First-principles data

We ran PBE0-D3(BJ)/SMD//B3LYP-D4 with 12 explicit outer waters on the aqueous equilibrium [Fe(H2O)6]³⁺ + SO3²⁻ ⇌ [Fe(SO3)(H2O)5]⁺ + H2O (ligand, in any protonation state: sulfite) (remark: the same calculation in ωB97M-V/SMD missed its lab check; the method's mean absolute error on like measurements is 2.2 log units) and found that its log10 of the binding constant at 25 °C is 11.6.
We ran PBE0-D3(BJ)/SMD//B3LYP-D4 with 12 explicit outer waters on the aqueous equilibrium [Sc(H2O)7]³⁺ + Cl⁻ ⇌ [ScCl(H2O)7]²⁺ (remark: the same calculation in ωB97M-V/SMD missed its lab check; the method's mean absolute error on like measurements is 2.2 log units) and found that its log10 of the binding constant at 25 °C is -6.5.
When the substitution of CH$_4$N$_2$O for H$_2$O in aqueous [Co(H$_2$O)$_6$]²⁺ to form [Co(CH$_4$N$_2$O)(H$_2$O)$_5$]²⁺ (ligand, in any protonation state: urea) is calculated with LC-ωPBE-D3(BJ)/SMD//B3LYP-D4 with no outer waters (remark: the same calculation in ωB97M-V/SMD missed its lab check; the method's mean absolute error on like measurements is 8.8 log units), the log10 of the binding constant at 25 °C is 0.7.
When the aqueous equilibrium [Fe(H2O)6]²⁺ + C5H7O2⁻ ⇌ [Fe(C5H7O2)(H2O)4]⁺ + 2 H2O (ligand, in any protonation state: acetylacetonate) is calculated with ωB97M-V/SMD//B3LYP-D4 with 12 explicit outer waters (remark: this method missed its lab check; the method's mean absolute error on like measurements is 1.8 log units), the log10 of the binding constant at 25 °C is 9.5 and the standard Gibbs energy of reaction at 25 °C is -54.0 kJ/mol.
We ran ωB97M-V/C-PCM//B3LYP-D4 with no outer waters on [Mn(HO$_2$)(H$_2$O)$_5$]⁺(aq) + HO$_2$⁻(aq) ⇌ [Mn(HO$_2$)$_2$(H$_2$O)$_4$](aq) + H$_2$O (ligand, in any protonation state: peroxide) (remark: the same calculation in ωB97M-V/SMD missed its lab check) and found that its log10 of the binding constant at 25 °C is 12.1.
When the substitution of C$_7$H$_6$N$_2$ for H$_2$O in aqueous [Zn(H$_2$O)$_6$]²⁺ to form [Zn(C$_7$H$_6$N$_2$)(H$_2$O)$_5$]²⁺ (ligand, in any protonation state: benzimidazole) is calculated with PBE0-D3(BJ)/SMD//B3LYP-D4 with 12 explicit outer waters (remark: the same calculation in ωB97M-V/SMD missed its lab check; the method's mean absolute error on like measurements is 2.2 log units), the log10 of the binding constant at 25 °C is 5.0.
We ran ωB97M-V/C-PCM//B3LYP-D4 with no outer waters on aqueous complex formation ([Co(H$_2$O)$_6$]^2+ + CHN$_4$^- = [Co(CHN$_4$)(H$_2$O)$_5$]^+ + H$_2$O) (ligand, in any protonation state: tetrazolate) (remark: the same calculation in ωB97M-V/SMD missed its lab check) and found that its log10 of the binding constant at 25 °C is 7.3.
We ran r2SCAN-D4/SMD//B3LYP-D4 with 12 explicit outer waters on the aqueous-phase ligand exchange [Cu(H$_2$O)$_6$]²⁺ + C$_4$H$_4$O$_4$²⁻ → [Cu(C$_4$H$_4$O$_4$)(H$_2$O)$_5$] + H$_2$O (ligand, in any protonation state: succinate) (remark: the same calculation in ωB97M-V/SMD missed its lab check; the method's mean absolute error on like measurements is 1.9 log units) and found that its log10 of the binding constant at 25 °C is 7.5.
We ran r2SCAN-D4/SMD//B3LYP-D4 with no outer waters on the aqueous equilibrium [Sn(H2O)5]²⁺ + NO3⁻ ⇌ [Sn(NO3)(H2O)3]⁺ + 2 H2O (ligand, in any protonation state: nitrate) (remark: the same calculation in ωB97M-V/SMD missed its lab check; the method's mean absolute error on like measurements is 8.8 log units) and found that its log10 of the binding constant at 25 °C is 3.9.
When the aqueous equilibrium [Al(H2O)6]³⁺ + SO4²⁻ ⇌ [Al(SO4)(H2O)5]⁺ + H2O (ligand, in any protonation state: sulfate) is calculated with PBE0-D3(BJ)/SMD//B3LYP-D4 with 12 explicit outer waters (remark: the same calculation in ωB97M-V/SMD missed its lab check; the method's mean absolute error on like measurements is 2.2 log units), the log10 of the binding constant at 25 °C is 6.5.
We ran ωB97M-V/SMD//B3LYP-D4 with no outer waters on the complexation reaction [CoCl$_2$(H$_2$O)$_4$] + Cl⁻ ⇌ [CoCl$_3$(H$_2$O)$_3$]⁻ + H$_2$O in aqueous solution (remark: this method missed its lab check; the method's mean absolute error on like measurements is 8.1 log units) and found that its log10 of the binding constant at 25 °C is 4.1 and its standard Gibbs energy of reaction at 25 °C is -23.6 kJ/mol.
When the aqueous ligand substitution [Bi(H$_2$O)$_8$]³⁺ + C$_2$H$_8$N$_2$ → [Bi(C$_2$H$_8$N$_2$)(H$_2$O)$_5$]³⁺ + 3 H$_2$O (ligand, in any protonation state: ethylenediamine) is calculated with r2SCAN-D4/SMD//B3LYP-D4 with 12 explicit outer waters (remark: the same calculation in ωB97M-V/SMD missed its lab check; the method's mean absolute error on like measurements is 1.9 log units; a structure keeps a stray imaginary mode), the log10 of the binding constant at 25 °C is 9.6.